Compound; Case; Functional; Remark; Reaction energy (final less initial state) [eV]
O vacancy near the SiO2/Si0.75Ge0.25(001) interface, Si0.75Ge0.25 coherently strained to Si; 0.9 Å into the Si0.75Ge0.25 from interface 1, total charge 0, reaction: among the atoms of Si-Si + NH3, a step that breaks N-H and forms Si-H; r2SCAN; "one path at one site in one model; not checked against measurements"; -0.40